[r²SCAN] WMoIrCo4Cu [Pm]: mean distance from Co to its 12 nearest neighbours = 2.569 Å, mean distance from Cu to its 12 nearest neighbours = 2.577 Å
[GGA-PBEsol] Co9Ag2Cu [Pm]: mean distance from Co to its 12 nearest neighbours = 2.517 Å